Calculated properties

## ZrTaSnTe6 [Cm]
r2SCAN+rVV10 results
mean distance from the Te site to its 3 nearest neighbours: 2.895 Å

## ordered In$_{0.625}$Ga$_{0.375}$Te [Pm]
DFT-PBEsol results
mean distance from the Te site to its 3 nearest neighbours: 2.923 Å